[r2SCAN+rVV10] amorphous SiBCN with 8 at.% H (Si28B24N54C8H10 model), reaction Si-C + NH3 → Si-NH2 + H-C of one molecule with one Si-C bond, attack on Si bonded to 3 N and 1 C, cleaving one typical 1.88 Å bond to C that carries 1 B and 3 Si, at 77°, 99° and 115° to that bond (remark: barely checked against measurements; the glass is a bond-switching model; other bonds change too; this glass's gap and easiest reactions may be those of defects; probably about 0.2 eV too low, to judge by coupled cluster on molecules; the highest of 2 saddles; the H passes by way of another atom; includes the molecule's move from another atom, where it may react more easily; a higher saddle may lie on the way; the search may have missed a lower form): activation barrier (from the molecule's lowest state beside the bond) = 3.82 eV
[r2SCAN] a-In-Zn-O (cation ratio In:Zn = 1:1), In atom (bonded to 6 O; 3.83 Å from the defect) at interstitial H (charge -1; as H on metal; nearest metals Zn at 1.6 Å, In at 1.9 Å, Zn at 2.4 Å, Zn at 2.7 Å and In at 2.8 Å) (remark: not checked against measurements; a learned potential made the glass; usually not the lowest form at this charge; without the cell's charged background, about 0.2 eV higher per unit of positive charge; with the core hole its sign may differ): initial-state In 1s binding-energy shift (relative to its element's mean in the defect-free film) = -0.15 eV, initial-state In 1s binding-energy shift (relative to the same atom without the defect) = -0.11 eV
[PBEsol ΔSCF on r2SCAN+rVV10 geometries] adsorbate-free Ru(0001), C atom (in C4H10AlO; bonded to 3 H and C; one of 2 alike) of reacted AlMe2(OiPr) (split into C4H10AlO (on Ru) and CH3 (on Ru)), surface coverage 0.99 nm⁻² (remark: its lab check passed, but had no case like this; other products may be lower; a charge-transfer final state, so the main line may lie higher): core-level C 1s binding energy (from the Fermi level, calibrated to one measured line) = 284.85 eV
[HSE06 on r2SCAN geometries] amorphous In-Zn oxide (In:Zn = 1:3), O atom (bonded to 1 In and 3 Zn at 1.90 to 2.17 Å), defect-free, quenched sample 4 (remark: such values missed their lab check; a learned potential made the glass): quadrupole coupling C_Q of ¹⁷O = -1.40 MHz
[harmonic transition-state theory on rev-vdW-DF2] the reaction Ni(CO)4* → Ni(CO)3* + CO* on Si-terminated NiSi2(111) (remark: this method missed its lab check on barriers): log10 of the forward rate constant in s⁻¹ (200 °C) = 7.4, log10 of the forward rate constant in s⁻¹ (300 °C) = 8.1, log10 of the forward rate constant in s⁻¹ (400 °C) = 8.7, log10 of the backward rate constant in s⁻¹ (300 °C, per site at unit coverages) = 6.4, log10 of the reaction probability per collision from the gas (300 °C) = -5.1
[r2SCAN+rVV10] XeF2 adsorbed on the hydroxylated bixbyite Y2O3 (111) surface (3.1 bridging OH nm⁻²), undissociated, 0.52 molecules/nm² (remark: at best metastable, as a reacted form is lower in r2SCAN+rVV10): shortest bond from adsorbate Xe to surface Y = 3.44 Å, shortest bond from adsorbate F to surface Y = 2.45 Å, largest change in Xe-F bond length on adsorption = 0.075 Å
[LAK on r2SCAN geometries] a-In-Zn-O (cation ratio In:Zn = 1:5), O atom (neighbours Zn at 2.04 Å (which has 5 O), Zn at 2.05 Å (4 O), In at 2.22 Å (6 O), In at 2.31 Å (5 O), In at 2.61 Å (6 O); H at 2.25 Å; 2.25 Å from the defect) at interstitial H (charge 0; as H on metal; nearest metals Zn at 1.7 Å, Zn at 2.2 Å, Zn at 2.6 Å, In at 2.6 Å and Zn at 2.6 Å) (remark: a learned potential made the glass; this form is never the stable one in HSE06): net s spin on the atom (in its PAW sphere) = 0.004 electrons, net p spin on the atom (in its PAW sphere) = 0.084 electrons
[HSE06 on r2SCAN+rVV10 geometries] 4-layer stack of InSe in AbbA BccB AbbA BccB stacking, stacking notation starts at the bottom, capitals mark anions (remark: not checked against measurements): mean electrostatic potential at layer 2's atoms minus layer 1's (from the bottom) = 13.1 mV, mean electrostatic potential at layer 3's atoms minus layer 2's (from the bottom) = 0.4 mV, mean electrostatic potential at layer 4's atoms minus layer 3's (from the bottom) = -13.2 mV